Simulation summary

compound & theory & length of the new tin–hydrogen bond in the first reaction product [Å] & first-product Mayer bond order for the newly created Sn–H bond & Hirshfeld charge q(Sn) in the first product [e] & d(Ge–Cl) of the new bond in the second product [Å] & second-product Mayer bond order for the newly created Ge–Cl bond & Hirshfeld atomic charge of Ge in the second reaction product [e] \\
\hline
the gas-phase ligand exchange SnCl4 + GeH4 → SnHCl3 + GeH3Cl & ωB97X-D3(BJ) & 1.69 & 0.91 & 0.55 & 2.15 & 1.01 & 0.33 \\